{"compound": "In2Ga3AlN6", "space_group": "P3m1, no. 156", "system": "substitutional cadmium on the gallium site (CdGa) (site 2 of 3), with 16.7% cadmium", "method": "r²SCAN+D3(BJ)", "remark": "doubtful: the moment doesn't fit the electron count, so bands are partly filled on this k-mesh", "computed gap between the highest occupied and lowest unoccupied levels [eV]": 0.000}
{"compound": "CdZnSSe", "space_group": "P3m1, no. 156", "system": "substitutional bismuth on the selenium site (BiSe) (next to 3 Cd and 1 Zn), 1 of 8 replaced", "method": "PBEsol", "remark": "doubtful: the moment doesn't fit the electron count, so bands are partly filled on this k-mesh", "computed gap between the highest occupied and lowest unoccupied levels [eV]": 0.000}
{"compound": "Co2AlO4", "space_group": "Imma, no. 74", "system": "substitutional copper on the cobalt site (CuCo) (4-fold site), 1 of 8 replaced", "method": "PBEsol", "remark": "doubtful: the moment doesn't fit the electron count, so bands are partly filled on this k-mesh", "computed gap between the highest occupied and lowest unoccupied levels [eV]": 0.000}
{"compound": "BAl3P2As2", "space_group": "P3m1, no. 156", "system": "neutral phosphorus vacancy (VP) (next to 4 Al), supercell size: 32 atoms", "method": "PBEsol", "remark": "doubtful: the moment doesn't fit the electron count, so bands are partly filled on this k-mesh", "computed gap between the highest occupied and lowest unoccupied levels [eV]": 0.000}